{"formula": "Ti3CN2", "sg": "C2/m", "case": "Immm order", "xc": "DFT-PBE", "cell volume per atom [Å^3/atom]": 9.8}
{"formula": "BaZrSn2O7", "sg": "Imma, #74", "xc": "SevenNet-l3i5+D3(BJ) (machine-learned potential)", "cell volume per atom [Å^3/atom]": 13.7}
{"formula": "Nb2S5", "sg": "P2/m, #10", "case": "P = 3 GPa", "xc": "DFT-PBEsol", "unit-cell parameter a [Å]": 4.810, "b-axis length [Å]": 4.687, "lattice parameter c [Å]": 7.513, "volumetric mass density [g/cm^3]": 3.579, "nearest-neighbor distance averaged over all atoms [Å]": 2.349, "mean distance between the niobium site and the 6 closest atoms [Å]": 2.385}
{"formula": "rhombohedral perovskite LaAlO3", "case": "+2% biaxial strain in (0001), no Poisson relaxation", "xc": "DFT-PBEsol", "nearest-neighbor distance averaged over all atoms [Å]": 2.042, "shortest Al nearest-neighbour distance [Å]": 1.929, "largest Al–ligand distance in the first coordination shell [Å]": 1.929}
{"formula": "Ti2CrN3", "sg": "Immm", "xc": "DFT-PBEsol", "magnetization M [μB per atom]": 0.31}
{"formula": "RbCdGeAs2", "sg": "P-1", "case": "-2.4% uniaxial strain along [100]", "xc": "DFT-PBE", "remark": "doubtful", "hole effective mass (harmonic mean over directions) [m_0]": 0.804}
{"formula": "Rb2CdSnBr6", "sg": "P4/mmm, #123", "xc": "PET-OMat-S (machine-learned potential)", "formation energy [eV per atom]": -1.32}
{"formula": "Be4TiV", "sg": "F-43m, #216", "case": "+0.8% equibiaxial strain in (110)", "xc": "CHGNet 0.3.0 (machine-learned potential)", "cell volume per atom [Å^3/atom]": 10.4}
{"formula": "WTiO4", "sg": "Pnc2, #30", "xc": "DFT (LDA)", "remark": "doubtful: it includes the strain energy of another functional's geometry", "formation energy [eV per atom]": -2.76}
{"formula": "W", "sg": "P63/mmc, #194", "xc": "DFT-PBE", "average DOS within approximately ±0.2 eV of the Fermi level [states/eV per atom]": 1.013}
{"formula": "La2WS6", "sg": "R-3", "case": "at 4.5 GPa", "xc": "DFT-PBE", "unit-cell parameter a [Å]": 6.683, "lattice parameter c [Å]": 14.55, "volumetric mass density [g/cm^3]": 5.789, "nearest-neighbor distance averaged over all atoms [Å]": 2.473, "shortest La nearest-neighbour distance [Å]": 2.831, "largest La–ligand distance in the first coordination shell [Å]": 3.197}
{"formula": "AlBP2", "sg": "C2/m, #12", "case": "+2% [010] uniaxial strain", "xc": "rev-vdW-DF2", "cell volume per atom [Å^3/atom]": 15.3}
{"formula": "SnSiGe2", "sg": "Pm", "case": "+1.5% biaxial strain in the (100) plane", "xc": "DFT-r2SCAN", "largest Sn–ligand distance in the first coordination shell [Å]": 2.676, "relative change in the (100) interplanar spacing [%]": -0.770}
{"formula": "2H-WTe2", "sg": "P63/mmc", "case": "-4.5% biaxial strain in the (0001) plane", "xc": "rev-vdW-DF2", "E(ε) − E(0) [meV/atom]": 56.15, "average of the two in-plane principal stresses (tension taken as positive) [GPa]": -8.183}
{"formula": "Ga4Se3S", "sg": "P3m1, #156", "xc": "PBE+D3(BJ)", "effective mass of electrons [m_0]": 0.13}
{"formula": "PtSi4", "sg": "P4/nbm", "case": "-4.5% uniaxial strain along [100]", "xc": "DFT-PBE", "remark": "doubtful: the k-mesh, or the interpolation on it, may be too coarse", "average DOS within approximately ±0.2 eV of the Fermi level [states/eV per atom]": 0.302}